Computed values

Crystal, Space group, System, Theory, Remark, Result
reaction Ir(cod)(Cp)* + O* → Ir(cyclo[CCHCHCHCH])(cod)* + OH* on Ir(100), -, "cod: 1,5-cyclooctadiene", optB88-vdW//rev-vdW-DF2, the same calculation in rev-vdW-DF2 missed its lab check; a lower minimum lies just before the saddle, activation barrier from the separately adsorbed reactants 0.48 eV
•Si≡Si3 defect near the HfO₂/Si(001) interface, -, "0.7 Å into the Si from interface 2, the lower (001) face of Si against HfO2, total charge 0, reaction: Si-H + NH3 → Si-NH2 + H2", HSE06, "one path at one site in one model; an end point may not be fully relaxed; more than one step, with one saddle converged; the products have a lower arrangement; not checked against measurements", reverse barrier 1.17 eV
cubic yttrium(III) oxide, -, "complex of N at the O position and Ge at the Y position, charge -1, spin 1/2, on the Y site with 6 O at a mean 2.28 Å, about C1 symmetry, nucleus: O with 3 Y at 2.19 to 2.20 Å, 2.9 Å from the atom with the most spin", DD-PBE0 on HSE06 geometries, this charge is never the stable one, isotropic ¹⁷O hyperfine coupling a -23.6 MHz; axial ¹⁷O hyperfine coupling b (A∥ = a + 2b) -5.04 MHz; quadrupole coupling eQVzz/h of ¹⁷O -0.59 MHz; net spin on the atom (in its Voronoi cell) 0.043 electrons
molybdenum monophosphide, P-6m2, "vacancy-mediated migration of Ti, substitutional on the Mo site, paired with V_Mo", RPBE on r2SCAN geometries, not checked against measurements; a structure wasn't relaxed in its final electronic state, solute-vacancy binding energy (positive if they attract) 0.01 eV
ScF₃ (100) facet at its site of sixfold coordination, -, "ligand transfer F* + Hacac → acac* + HF, which hands acac to a top Sc atom (originally bonded to 6 F), 1.62 nm² supercell", RPBE//r2SCAN+rVV10, not checked against measurements, energy of the most strongly bound state found (relative to the separated reactants) -0.87 eV; reaction energy (from the most strongly bound state found to the separated products) 0.72 eV
rutile germanium oxide, P4₂/mnm, "complex of Si at the Ge position and Si at the Ge position, charge 0, atom: Si with 6 O at 1.79 to 1.88 Å, part of the defect", r2SCAN ΔSCF, such values missed their lab check; the frozen core may make Si's shifts 10 to 20% too large, core-level Si 2p binding-energy shift (relative to Si on Ge's site at charge 0) 0.03 eV; initial-state part of the Si 2p shift (relative to Si on Ge's site at charge 0) 0.03 eV; final-state (screening) part of the Si 2p shift (relative to Si on Ge's site at charge 0) 0.00 eV
the reaction Si2H6* → SiH3SiH2* + H* on Si-terminated IrSi(011) (axes b < a < c) precovered with 5.1 F per nm², -, 1.57 nm² cell, RPBE//rev-vdW-DF2, the clean surface's value is doubtful, "energy of the transition state less that on the clean surface, both relative to the gas -0.19 eV"
a shorted capacitor of wurtzite Al0.86B0.14N (0001) between N-ended VN(111) electrodes, -, "8 cation planes thick, ordered alloy with zigzag chains of the rarer cation, rock-salt VN strained to fit the film, single domain, planes counted from the interface that the polarization points away from", r2SCAN+rVV10, not checked against measurements; an electrode reconstructed; an interface reacted, density of states at the Fermi level in cation plane 1 0.0039 per eV per cation; density of states at the Fermi level in cation plane 2 0.00023 per eV per cation; density of states at the Fermi level in cation plane 3 2.2e-05 per eV per cation; density of states at the Fermi level in cation plane 4 4.3e-06 per eV per cation; density of states at the Fermi level in cation plane 5 1.3e-05 per eV per cation; density of states at the Fermi level in cation plane 6 0.00011 per eV per cation
"Ru(0001), with a full layer of H in fcc hollows", -, "C atom (in a molecule with no bond to the surface; bonded to 3 C) of intact adsorbed benzaldehyde, coverage 0.99 per nm²", RPBE ΔSCF on r2SCAN+rVV10 geometries, "its lab check passed, but had no case like this; a charge-transfer final state, so the main line may lie higher", "core-level C 1s binding energy (from the Fermi level, calibrated to one measured line) 284.22 eV"
organosilicate glass (SiCOH) with one methyl group to each Si (modelled as Si22C22O33H66), -, "reaction Si-O + CH3OH → Si-OCH3 + H-O of one molecule with one Si-O bond, at one 1.63 Å bond picked for a low transition state, with the attacked Si bonded to 3 O and 1 C, and the leaving O to 2 Si at an angle of 132° to the bond", r2SCAN on r2SCAN+rVV10 geometries, not checked against measurements; the glass is a bond-switching model, energy of the molecule beside the bond before it reacts (relative to the free gas and the empty glass) -0.24 eV
vapor-phase H₂S addition to RuO₄ producing RuO₃(OH)(SH), -, -, PW6B95-D3(BJ) on a saddle from the learned potential OrbMol-v2, not checked against measurements; DFT didn't confirm this saddle, transition-state electronic energy relative to the separated reactants (singlet path) 100.1 kJ/mol
bare anatase TiO2(101), -, "recoil ejection of O from the surface, kick along the outward normal to the O atom, which has 2 O-Ti bonds to the surface and is outermost, 1.16 nm² cell at 0 K", r2SCAN+rVV10 on r2SCAN geometries, not checked against measurements, frozen-atom removal energy (to take neutral O far away with every atom frozen) 8.60 eV
dication [Ti(C₅H₇O₂)₂(H₂O)₂]²⁺ in water, -, "octahedral, singlet, ligand bound by 4 carbonyl O; ligand, in any protonation state: acetylacetonate", ωB97M-V/SMD//B3LYP-D4 with no outer waters, -, lowest Wiberg bond order from Ti to the ligand's carbonyl O 0.58; highest Wiberg bond order from Ti to the ligand's carbonyl O 0.83; lowest Wiberg bond order from Ti to water 0.37; highest Wiberg bond order from Ti to water 0.40
symmetrically dimerized bare diamond(100)(2×1) surface, -, "C atom (bonded to O and 2 C, and to C of the surface; one of 2 alike) of intact adsorbed acetylacetone (enol), adsorbed at a surface density of 0.99 × 10¹⁴ per cm²", HSE06 ΔSCF on r2SCAN+rVV10 geometries, "not checked against measurements; at best metastable, as a reacted form is lower", "core-level C 1s binding-energy shift (relative to C bonded to O and 2 C in gaseous Hacac, C-O 1.25 Å, C-C 1.43 to 1.50 Å) -1.15 eV"
partially F-terminated AlN(0001) (three F to every four top Al atoms), -, "surface Al atom (bonded to 3 N and F; 1.8 Å below the adsorbate-free surface's top heavy atom; one of 2 alike) beside intact adsorbed NH3, adsorbed at a surface density of 1.00 × 10¹⁴ per cm²", r2SCAN ΔSCF on r2SCAN+rVV10 geometries, "its lab check passed, but had no case like this; the slab has an unscreened polarization field; the slab's own field lowers the top's lines by roughly 0.55 eV against the substrate's; its calibration, in a metal, may not carry over; a bond of the surface opens", "core-level Al 2p3/2 binding energy (from the vacuum level of the adsorbate-free surface, calibrated to one measured line) 80.94 eV"
"In-Ga-Zn oxide (amorphous, 1:1:4 metal atomic ratio)", -, "H atom (of a hydroxyl; nearest O at 1.002 and 1.59 Å; its O has Zn at 2.04 Å (which has 5 O), Zn at 2.04 Å (4 O), Zn at 2.09 Å (4 O)) at interstitial H (charge -1; as a hydroxyl; nearest metals Zn at 2.3 Å, Zn at 2.5 Å, Zn at 2.5 Å, Zn at 2.6 Å and Ga at 2.9 Å)", LAK on r2SCAN geometries, "such values missed their lab check, which had only other elements; a learned potential made the glass; it may ionize in a larger cell; metals trap two of the electrons, and in HSE06 such forms are almost never as stable as charge +1; includes a lasting rearrangement of the glass", quadrupole coupling C_Q of ²H 0.182 MHz; field-gradient asymmetry η 0.06
solid PbF₂, Fm-3m, etch reaction PbF2(s) + HI(g) → PbFI(g) + HF(g), ωB97M-V//r2SCAN+rVV10, only r2SCAN+rVV10 has a lab check's verdict, overall reaction energy per atom removed 1.90 eV
"O-vacancy complex with 2 N in place of 2 neighboring O, near the interface between amorphous HfO₂ and the amorphous In₂O₃ beneath it", -, "within non-crystalline HfO₂, 1.0 Å from interface no. 1", HISS, one site in one model; a lower structure may be missing; involves a charge at which two N have bonded as N2 or its anion; the defect moves or rebonds away from this site; an unsure charge correction; its depth differs with its charge; not checked against measurements, passivation reaction energy (negative if exothermic) exchanging atoms with N2 molecules and O2 molecules (Fermi level at mid-gap of amorphous In2O3) 0.82 eV
α-cristobalite SiO₂(101) at a hydroxyl coverage of 4.9 nm⁻² (one OH per silanol Si), -, "reaction O-Mg(C5H5)* + H2 → O-MgH* + CpH (co-reactant's ligand exchange; following O-H* + MgCp2 → O-Mg(C5H5)* + CpH; the grafted Mg is bonded to one O and one OH of the surface), cell area 1.63 nm²", transition-state theory on HSE06-D3(BJ)//r2SCAN+rVV10 with a CCSD(T) cluster correction, r2SCAN+rVV10 missed its lab check on barriers, "log10 of the rate of crossing the barrier in s⁻¹ (from the gas at 1 Torr, per free site, 100 °C) -14.0; log10 of the rate of crossing the barrier in s⁻¹ (from the gas at 1 Torr, per free site, 200 °C) -10.3; log10 of the rate of crossing the barrier in s⁻¹ (from the gas at 1 Torr, per free site, 300 °C) -7.8; log10 of the rate of crossing the barrier in s⁻¹ (from the gas at 1 Torr, per free site, 400 °C) -6.1"
wurtzite gallium(III) nitride, -, "complex of Mg at the Ga position and Fe at the Ga position, charge -1, spin 5/2, about Cs symmetry, nucleus: Ga with 4 N at 1.91 to 1.96 Å, 3.16 Å from the atom with the most spin, mean of 2 alike", r2SCAN on HSE06 geometries, -, quadrupole coupling eQVzz/h of ⁶⁹Ga -9.14 MHz; net spin on the atom (in its Voronoi cell) 0.015 electrons
homogeneous gas-phase protolytic reaction between TaBr₂I₃ and HI producing TaBrI₄ and HBr, -, -, PBE0-D3(BJ)//ωB97X-D3(BJ), the same calculation in ωB97M-V missed its lab check on transition metals' reaction enthalpies, reaction enthalpy at 298 K 11.7 kJ/mol
amorphous In-Zn oxide (In:Zn = 1:5), -, "Zn atom (bonded to 4 O; 2.74 Å from the defect) at interstitial H (charge -1; as a hydroxyl; nearest metals Zn at 2.4 Å, Zn at 2.5 Å, Zn at 2.7 Å, Zn at 2.8 Å and Zn at 2.8 Å)", r²SCAN, "such values missed their lab check; a learned potential made the glass; it may ionize in a larger cell; metals trap two of the electrons, and in HSE06 such forms are almost never as stable as charge +1", quadrupole coupling C_Q of ⁶⁷Zn -25.1 MHz; field-gradient asymmetry η 0.53
Ta₂AlC, P6₃/mmc, "B diffusing interstitially, at the energy minimum B displaces one C atom and sits on its lattice site", RPBE on rescaled r2SCAN geometries, "not checked against measurements; the lowest interstitial has a host atom off its site, which may take a high barrier to reach; in the undisturbed crystal it would dissolve less, bind to vacancies more strongly and perhaps move faster; reaching this path from the most stable site may cost more", migration barrier for diffusion in three dimensions (without zero-point energy) 4.20 eV; migration barrier for diffusion in three dimensions (with zero-point energy from r2SCAN) 4.17 eV
boron nitride, F-43m, "Zn interstitial, neutral charge state", PBEsol (partly with r2SCAN force constants) + T-matrix, "not checked against measurements; from a small supercell, whose images affect the defect strongly", "lowest resonant phonon-scattering frequency (sharp or broad, from the scattering phase shifts) 5.5 THz"